Relaxed structures from a DFT study of the P vacancy at the P core of the 90° Shockley partial in InP (F-43m)

They can include metastable forms and reference structures, such as a clean host or a free molecule. Learned potentials proposed many of the starting structures, and made any amorphous part.

The defect in the dipole's cell (In288P287, charge +2, net moment 1 μB), relaxed in r2SCAN:
575
Lattice="20.4103 -20.5032 0.021 22.9027 20.5032 -0.0398 0 0 16.707" pbc="T T T"
P 21.217 -17.526 0.031
In 23.613 -16.667 0.026
P 16.28 -14.083 0.03
P 23.498 -14.111 0.011
In 18.703 -13.234 0.023
P 11.415 -10.666 0.033
P 18.674 -10.673 0.011
In 13.843 -9.8 0.01
In 8.954 -6.367 0.024
P 8.862 -3.804 0.024
In 3.957 -2.985 0.025
P 39.551 -0.426 0.041
In 1.1 0.423 0.034
P 36.867 2.996 0.044
In 39.303 3.862 0.011
P 31.903 6.319 0.035
P 17.427 6.435 -0.011
P 24.601 6.419 -0.017
In 19.823 7.283 -0.019
In 27.022 7.263 -0.008
In 34.315 7.257 0.014
P 19.831 9.836 -0.004
P 27.055 9.823 -0.006
In 15.035 10.627 0.016
In 22.231 10.694 -0.012
In 29.476 10.679 0.013
P 29.444 13.245 -0.004
P 22.173 13.253 -0.004
In 17.355 14.082 0.024
In 24.581 14.103 -0.01
P 24.444 16.659 -0.014
In 19.585 17.534 0.019
P 37.616 -3.853 0.083
In 33 -3.623 0.144
P 3.53 -0.447 0.087
In 8.251 0.424 0.055
In 37.097 0.446 0.131
In 14.647 0.627 0.136
In 31.862 3.734 0.127
P 14.983 13.185 0.066
In 11.933 0.62 1.641
P 12.741 -3.74 1.943
P 30.458 -0.558 1.933
In 12.666 -6.322 2.04
P 22.984 -0.427 2.04
In 25.439 0.437 1.975
P 25.72 2.987 2.04
P 11.418 3.08 2.024
In 6.754 3.893 2.045
In 9.058 7.274 2.027
P 17.626 -17.5 2.128
In 20.038 -16.646 2.12
P 19.913 -14.092 2.107
P 27.079 -14.066 2.068
In 15.051 -13.242 2.122
In 22.319 -13.241 2.099
P 15.042 -10.669 2.106
P 22.283 -10.683 2.089
P 29.441 -10.688 2.065
In 31.852 -9.912 2.073
In 10.212 -9.77 2.127
In 17.47 -9.815 2.102
In 24.68 -9.823 2.085
P 31.824 -7.368 2.066
P 24.719 -7.265 2.075
P 10.224 -7.183 2.113
P 17.521 -7.249 2.1
In 19.949 -6.402 2.086
In 27.117 -6.42 2.075
P 27.259 -3.858 2.052
P 5.22 -3.819 2.122
P 20.11 -3.84 2.085
In 15.257 -2.963 2.055
In 22.536 -2.965 2.062
In 29.66 -3.022 2.085
In 7.643 -2.92 2.149
P 35.671 -0.451 2.144
P 15.836 -0.449 2.116
In 4.791 0.427 2.144
In 18.248 0.438 2.073
In 40.823 0.45 2.081
P 4.394 2.971 2.087
P 18.492 2.988 2.067
In 28.174 3.817 2.051
In 35.594 3.788 2.139
In 20.895 3.86 2.062
In 13.789 3.963 2.075
P 20.998 6.416 2.071
P 28.252 6.381 2.067
P 35.525 6.363 2.098
P 13.838 6.488 2.073
In 30.691 7.215 2.126
In 16.246 7.269 2.081
In 23.402 7.283 2.07
P 16.241 9.816 2.096
P 23.433 9.841 2.078
P 30.709 9.8 2.097
In 18.63 10.678 2.083
In 25.845 10.696 2.08
P 18.57 13.234 2.092
P 25.808 13.258 2.08
In 20.961 14.099 2.082
In 28.226 14.122 2.086
P 20.814 16.655 2.08
In 23.208 17.513 2.07
P 22.82 20.058 2.07
In 34.198 -6.52 2.193
In 36.423 -2.925 2.151
P 33.143 2.814 2.199
P 34.104 -3.924 2.335
P 7.26 -0.377 2.251
In 32.931 0.279 2.727
P 12.356 -0.456 3.928
In 29.041 0.385 3.902
P 23.707 -3.839 4.144
In 26.112 -2.975 4.128
In 11.622 -2.93 4.103
P 26.598 -0.443 4.064
P 39.609 -0.42 4.141
In 21.789 0.441 4.138
In 37.152 0.446 4.081
P 29.401 2.923 4.134
P 14.93 2.987 4.129
P 22.084 2.991 4.141
In 10.252 3.949 4.149
In 24.506 3.858 4.126
P 24.616 6.419 4.147
P 10.255 6.485 4.118
In 27.037 7.275 4.15
P 21.226 -17.521 4.206
In 23.626 -16.665 4.199
P 16.291 -14.085 4.203
P 23.503 -14.112 4.186
In 25.895 -13.258 4.175
In 18.71 -13.235 4.196
P 11.419 -10.673 4.21
P 18.682 -10.676 4.185
P 25.846 -10.706 4.169
In 28.24 -9.886 4.159
In 13.836 -9.767 4.187
In 21.094 -9.825 4.178
P 21.144 -7.265 4.169
P 28.236 -7.344 4.16
P 13.86 -7.183 4.163
In 30.645 -6.622 4.173
In 16.31 -6.366 4.182
In 23.548 -6.398 4.16
In 9.021 -6.25 4.206
P 30.628 -4.098 4.152
P 37.658 -3.86 4.181
P 16.431 -3.797 4.183
P 9.051 -3.641 4.212
In 3.93 -2.992 4.199
In 18.902 -2.968 4.162
P 3.537 -0.449 4.186
P 19.342 -0.43 4.197
In 1.126 0.431 4.174
In 14.733 0.429 4.234
P 36.885 2.995 4.201
P 7.872 3.099 4.155
In 17.323 3.845 4.159
In 39.311 3.863 4.175
P 31.906 6.3 4.222
P 17.41 6.399 4.165
In 34.315 7.248 4.189
In 12.65 7.293 4.165
In 19.805 7.263 4.16
P 12.637 9.831 4.16
P 19.822 9.819 4.165
P 27.078 9.843 4.161
In 15.041 10.63 4.183
In 22.22 10.685 4.166
In 29.502 10.718 4.174
P 15.013 13.18 4.225
P 22.165 13.242 4.167
P 29.503 13.302 4.167
In 17.38 14.086 4.175
In 24.57 14.095 4.165
P 24.426 16.65 4.159
In 19.616 17.54 4.159
In 31.895 3.705 4.281
In 8.35 0.582 4.395
In 32.9 -3.161 4.496
P 32.354 -0.685 5.195
In 10.83 0.586 5.675
P 30.244 -0.63 5.919
In 27.104 -6.449 6.249
P 27.194 -3.892 6.235
P 20.111 -3.842 6.236
In 29.582 -3.113 6.214
In 22.535 -2.968 6.226
P 36.197 -0.479 6.23
P 22.987 -0.432 6.207
In 40.849 0.445 6.218
In 25.415 0.453 6.158
P 11.437 3.031 6.186
P 18.494 2.98 6.242
P 25.704 3 6.215
In 28.147 3.837 6.194
In 13.822 3.866 6.234
In 20.898 3.85 6.23
P 13.837 6.418 6.229
P 21.001 6.41 6.243
P 28.241 6.398 6.237
In 9.058 7.272 6.221
In 23.406 7.271 6.236
P 23.429 9.83 6.25
In 25.842 10.681 6.249
In 28.21 14.098 6.248
P 20.819 16.656 6.244
In 23.213 17.521 6.249
P 22.868 20.073 6.237
P 17.612 -17.509 6.306
In 20.028 -16.656 6.297
P 19.907 -14.1 6.286
P 27.078 -14.072 6.276
In 15.08 -13.214 6.289
In 22.314 -13.25 6.277
P 22.277 -10.691 6.268
P 29.444 -10.685 6.25
P 15.055 -10.65 6.27
In 31.847 -9.888 6.277
In 10.212 -9.768 6.293
In 17.481 -9.809 6.27
In 24.673 -9.831 6.255
P 24.705 -7.275 6.252
P 31.845 -7.348 6.279
P 10.225 -7.182 6.291
P 17.53 -7.248 6.255
In 19.953 -6.399 6.252
In 12.666 -6.308 6.275
P 5.191 -3.851 6.278
P 12.739 -3.721 6.281
In 36.532 -3.025 6.296
In 7.6 -2.928 6.282
In 15.246 -2.919 6.296
P 6.986 -0.438 6.326
In 4.613 0.419 6.316
In 18.141 0.435 6.297
P 4.375 2.977 6.276
In 6.746 3.881 6.271
In 35.662 3.857 6.308
P 35.564 6.413 6.277
In 30.675 7.24 6.278
In 16.231 7.255 6.253
P 16.237 9.805 6.266
P 30.703 9.818 6.264
In 18.629 10.666 6.252
P 18.577 13.22 6.252
P 25.794 13.24 6.251
In 20.964 14.099 6.255
In 34.236 -6.545 6.351
P 15.684 -0.384 6.424
P 33.245 2.924 6.416
P 34.223 -4.004 6.45
In 33.919 0.473 6.864
P 10.56 -0.447 8.039
In 29.102 0.445 8.127
P 26.63 -0.434 8.215
In 25.89 -13.208 8.349
P 25.867 -10.658 8.345
In 28.268 -9.827 8.334
P 21.131 -7.262 8.347
P 28.296 -7.271 8.335
P 13.893 -7.23 8.336
In 16.332 -6.396 8.349
In 23.537 -6.399 8.337
In 30.693 -6.443 8.349
P 30.788 -3.874 8.323
P 16.486 -3.842 8.338
P 23.683 -3.836 8.324
In 18.932 -2.984 8.332
In 26.086 -2.961 8.307
In 11.262 -2.914 8.271
P 19.395 -0.453 8.321
In 21.802 0.445 8.288
In 37.387 0.408 8.277
P 7.929 2.974 8.332
P 22.082 2.995 8.319
P 29.394 2.977 8.277
P 15.014 3.104 8.329
In 10.287 3.887 8.282
In 17.388 3.906 8.334
In 24.5 3.863 8.306
P 10.252 6.433 8.295
P 17.446 6.448 8.337
P 24.603 6.418 8.329
In 12.651 7.24 8.317
In 19.836 7.293 8.335
In 27.025 7.259 8.33
P 12.647 9.78 8.322
P 19.835 9.845 8.345
P 27.051 9.82 8.342
In 22.235 10.696 8.341
P 29.433 13.24 8.345
P 22.173 13.253 8.346
In 24.581 14.101 8.344
P 24.44 16.657 8.339
P 21.217 -17.525 8.389
In 23.612 -16.661 8.381
P 16.283 -14.087 8.383
P 23.508 -14.103 8.366
In 18.705 -13.236 8.375
P 11.415 -10.665 8.387
P 18.673 -10.675 8.364
In 13.842 -9.799 8.363
In 21.087 -9.824 8.355
In 8.942 -6.372 8.379
P 37.699 -3.927 8.371
P 8.843 -3.817 8.381
In 3.953 -2.989 8.38
P 3.535 -0.449 8.447
P 39.769 -0.45 8.351
In 1.114 0.425 8.401
In 8.171 0.4 8.406
P 36.886 2.94 8.387
In 31.869 3.785 8.424
In 39.302 3.86 8.363
P 31.886 6.359 8.38
In 34.308 7.257 8.36
In 15.042 10.608 8.364
In 29.47 10.676 8.352
P 15.014 13.154 8.412
In 17.393 14.029 8.351
In 19.646 17.497 8.353
In 14.559 0.594 8.547
In 33.192 -3.102 8.589
P 33.955 -0.644 9.259
In 12.063 0.59 9.802
P 35.993 -0.624 10.186
P 12.755 -3.72 10.284
P 29.993 -0.502 10.295
In 25.385 0.45 10.308
P 27.076 -14.073 10.422
P 22.278 -10.688 10.441
P 29.439 -10.692 10.416
In 31.849 -9.922 10.419
In 24.675 -9.828 10.434
P 31.836 -7.383 10.415
P 24.706 -7.271 10.424
In 19.936 -6.407 10.436
In 27.102 -6.431 10.412
In 12.67 -6.3 10.389
P 27.204 -3.87 10.394
P 20.091 -3.845 10.434
In 22.511 -2.966 10.407
In 29.594 -3.048 10.38
In 15.283 -2.929 10.405
P 22.951 -0.428 10.386
In 18.307 0.429 10.437
P 4.385 2.967 10.443
P 11.431 3.03 10.363
P 18.52 2.986 10.419
P 25.707 2.993 10.391
In 28.155 3.829 10.389
In 6.746 3.884 10.392
In 13.789 3.939 10.387
In 20.913 3.86 10.418
P 35.506 6.318 10.438
P 21.008 6.419 10.426
P 28.242 6.393 10.419
P 13.845 6.47 10.42
In 9.055 7.27 10.373
In 16.25 7.254 10.428
In 23.412 7.28 10.425
P 16.25 9.797 10.445
P 23.432 9.84 10.435
P 30.703 9.828 10.446
In 18.636 10.667 10.441
In 25.846 10.692 10.435
P 25.801 13.254 10.439
In 20.97 14.087 10.443
In 28.22 14.116 10.441
P 20.828 16.643 10.448
In 23.219 17.508 10.435
P 17.625 -17.506 10.485
In 20.039 -16.65 10.48
P 19.911 -14.097 10.462
In 15.031 -13.265 10.469
In 22.317 -13.245 10.453
P 15.033 -10.687 10.457
In 10.213 -9.759 10.476
In 17.461 -9.826 10.453
P 17.512 -7.259 10.451
P 10.229 -7.175 10.463
In 34.22 -6.583 10.534
P 5.209 -3.826 10.481
In 36.525 -3.135 10.47
In 7.633 -2.927 10.508
P 15.933 -0.445 10.454
In 4.767 0.422 10.519
In 40.855 0.452 10.463
In 35.546 3.724 10.453
In 30.67 7.254 10.462
P 18.58 13.221 10.454
P 22.846 20.056 10.452
P 7.226 -0.389 10.625
P 33.022 2.881 10.571
P 34.186 -4.046 10.69
In 32.29 0.42 10.867
P 12.336 -0.427 12.193
In 28.804 0.434 12.344
P 30.599 -4.115 12.445
In 11.641 -2.89 12.44
In 37.097 0.425 12.449
In 10.257 3.935 12.449
P 23.499 -14.117 12.542
In 25.891 -13.265 12.526
In 18.696 -13.249 12.547
P 18.669 -10.69 12.537
P 25.838 -10.714 12.52
In 28.233 -9.896 12.507
In 13.835 -9.765 12.534
In 21.082 -9.836 12.528
P 28.222 -7.354 12.501
P 21.126 -7.276 12.519
P 13.86 -7.182 12.509
In 30.632 -6.641 12.502
In 16.311 -6.368 12.535
In 23.527 -6.409 12.507
P 23.663 -3.851 12.495
P 16.436 -3.802 12.536
In 18.904 -2.968 12.522
In 26.059 -2.989 12.473
P 26.431 -0.443 12.454
P 39.552 -0.442 12.482
In 14.728 0.405 12.514
In 21.82 0.438 12.52
P 29.342 2.947 12.505
P 14.933 2.973 12.458
P 22.092 2.991 12.506
P 36.844 2.968 12.536
P 7.874 3.09 12.501
In 17.321 3.836 12.495
In 39.293 3.842 12.521
In 24.511 3.854 12.493
P 17.413 6.393 12.518
P 24.619 6.416 12.509
P 10.252 6.473 12.461
In 12.648 7.277 12.501
In 19.806 7.262 12.515
In 27.039 7.273 12.513
In 34.312 7.251 12.522
P 12.637 9.814 12.504
P 19.82 9.821 12.533
P 27.079 9.842 12.52
In 15.051 10.582 12.539
In 22.22 10.683 12.526
In 29.501 10.723 12.534
P 22.161 13.243 12.539
P 29.506 13.305 12.522
In 17.391 14.047 12.549
In 24.568 14.093 12.528
P 24.42 16.65 12.534
In 19.629 17.519 12.527
P 21.225 -17.526 12.569
In 23.625 -16.671 12.557
P 16.272 -14.105 12.553
P 11.419 -10.671 12.556
In 9.026 -6.245 12.555
P 37.682 -3.895 12.589
P 9.064 -3.638 12.56
In 3.927 -2.996 12.563
P 3.532 -0.451 12.579
P 19.386 -0.437 12.568
In 1.111 0.425 12.575
In 31.809 3.819 12.606
P 31.874 6.38 12.577
P 15.033 13.122 12.572
In 32.894 -3.215 12.714
In 8.35 0.574 12.747
P 32.173 -0.735 13.289
In 10.862 0.608 13.966
P 30.161 -0.646 14.243
In 29.526 -3.14 14.482
In 33.843 0.62 14.532
P 11.427 3.048 14.518
In 13.806 3.877 14.531
P 19.894 -14.109 14.639
P 27.077 -14.078 14.628
In 22.303 -13.259 14.629
In 15.084 -13.208 14.642
P 22.264 -10.701 14.62
P 29.437 -10.699 14.598
P 15.054 -10.646 14.62
In 31.843 -9.913 14.616
In 10.214 -9.77 14.645
In 17.482 -9.81 14.624
In 24.66 -9.843 14.603
P 31.825 -7.37 14.615
P 17.529 -7.25 14.611
P 24.682 -7.287 14.598
P 10.228 -7.183 14.64
In 27.078 -6.466 14.583
In 19.953 -6.404 14.611
In 12.668 -6.311 14.62
P 5.2 -3.85 14.636
P 27.147 -3.909 14.572
P 20.11 -3.846 14.601
P 12.74 -3.725 14.621
In 22.534 -2.975 14.6
In 7.614 -2.938 14.626
In 15.245 -2.939 14.647
P 36.089 -0.481 14.646
P 22.983 -0.438 14.612
In 18.154 0.433 14.637
In 40.724 0.431 14.623
In 25.402 0.453 14.602
P 4.386 2.974 14.631
P 18.481 2.979 14.595
P 25.698 2.998 14.596
In 20.892 3.846 14.589
In 28.136 3.84 14.587
In 6.756 3.879 14.615
P 13.836 6.424 14.577
P 20.998 6.406 14.6
P 28.238 6.399 14.612
P 35.561 6.435 14.62
In 16.233 7.249 14.605
In 9.059 7.26 14.562
In 23.404 7.268 14.595
P 16.238 9.799 14.638
P 23.431 9.828 14.608
P 30.703 9.827 14.631
In 18.625 10.672 14.621
In 25.844 10.68 14.607
P 18.565 13.233 14.65
P 25.8 13.24 14.609
In 20.955 14.107 14.625
In 28.216 14.098 14.605
P 20.797 16.669 14.637
In 23.195 17.527 14.62
P 22.78 20.073 14.611
P 17.592 -17.515 14.658
In 20.017 -16.666 14.65
In 34.23 -6.609 14.663
P 34.183 -4.038 14.715
In 36.494 -3.049 14.667
P 7.032 -0.441 14.711
P 15.678 -0.396 14.732
In 4.648 0.42 14.689
P 33.21 3.029 14.711
In 35.671 3.891 14.657
In 30.666 7.252 14.665
P 10.706 -0.416 16.398
P 30.584 -3.996 16.641
In 11.289 -2.926 16.624
P 26.727 -0.445 16.609
In 29.25 0.378 16.582
In 10.289 3.907 16.613
P 10.254 6.446 16.65
In 25.879 -13.226 16.7
P 25.842 -10.68 16.696
In 28.243 -9.876 16.685
In 21.089 -9.824 16.71
P 21.137 -7.262 16.704
P 28.223 -7.327 16.682
P 13.892 -7.23 16.687
In 30.615 -6.569 16.689
In 16.334 -6.4 16.705
In 23.544 -6.4 16.696
P 16.484 -3.842 16.698
P 23.708 -3.838 16.687
In 18.933 -2.99 16.696
In 26.116 -2.961 16.68
P 19.367 -0.453 16.689
In 21.784 0.442 16.675
P 29.406 2.933 16.651
P 7.94 2.985 16.688
P 22.072 2.991 16.681
P 14.949 3.134 16.679
In 17.366 3.891 16.684
In 24.492 3.866 16.679
In 12.654 7.249 16.666
P 12.643 9.79 16.676
